DFT results

According to MACE-MPA-0 (machine-learned potential), In6AlP7 (I-4m2, tetragonal) (+4.5% biaxial strain in (001), no Poisson relaxation) has a ΔE vs. the undeformed cell of 46.26 meV atom⁻¹ and a mean in-plane stress (negative in compression) of 5.839 GPa.